First-principles data

formula, method, remark, segregation energy from its most stable site in bulk W (negative if bound) [eV]
grain-boundary diffusion of H in the Σ9 (114)[1-10] symmetric tilt boundary of bcc W, r²SCAN, this method missed its lab check, -1.07